Computed values

Formula	Space group	System	Method	Remark	Total magnetic moment per atom [Bohr magnetons per atom]	lab value
FeNi7B4	Cmm2	-	HSE	-	0.4	-
ZrTaFe₂Ir₂Ga₂	P4̄m2, tetragonal	-	optB86b-vdW	-	0.1	-
NpO₂F₂ (neptunyl fluoride)	R3̄m, rhombohedral	uniaxial strain ∥ [112̄0]: +3%	HISS	-	0.2	-
MgTaCo₄Ga₂	P4/mmm, tetragonal	-	GGA-PBEsol	-	0.1	-
Hf₂FeN	P6₃/mmc, hexagonal	in the Hf₂GaN lattice	HSE	-	0.4	-
Rb₂CuBrCl₂I	Amm2, orthorhombic	-	r²SCAN	not the ground state; doubtful: two programs disagree under PBEsol	0.1	-
MnRh₇	Fm3̄m, cubic	-	GGA-PBEsol	-	0.0	-
half-Heusler ErNiSb	-	-	HSE	-	1.0	-
Ti₂FeIr₂PdAl₂	P4̄m2, tetragonal	-	r²SCAN	-	0.1	-
Pd7Ni	Fm-3m	spins ferromagnetic	GGA-PBEsol	doubtful	0.3	-
RhPt₅Ni₄	P4/mmm, tetragonal	-	r²SCAN	-	0.7	-
Pd2Fe2Co3	R3m	-	r²SCAN	-	1.7	-
Ba₄ZrTaRu₂O₁₂	R3̄m, rhombohedral	-	r²SCAN	-	0.1	-
VAu₄	C2/m, monoclinic	(001) biaxial strain, ε = -0.8%	HSE	-	0.0	unstrained VAu4 (I4/m): saturation moment per atom 0.2 μB (approximate, one of several experimental values)
MnNi₆Hg	P6̄m2, hexagonal	in the MnNi₆Zn lattice	r²SCAN	-	0.9	-
Cu₂SnSiCl₁₂	P1̄, triclinic	-	LDA+U	-	0.1	-